Simulation summary

Task: estimate the DFT (PBEsol) result for As substituting for Si at the Σ7 (321)[-111] symmetric tilt grain boundary in diamond-cubic Si (charge 0, one solute atom per 1.66 nm²) (remark: not checked against measurements; a carrier is delocalized, so it depends on the cell's size).
Answer: segregation energy from a substitutional site in bulk Si (negative if bound) (most stable site) -0.23 eV

Task: estimate the PBEsol on r2SCAN geometries result for an added Cu atom in a-MgSiO3 (mean over cells' lowest sites) (remark: not checked against measurements; a learned potential made the glass; inside a band).
Answer: transition level above valence band (+2/+1) -0.02 eV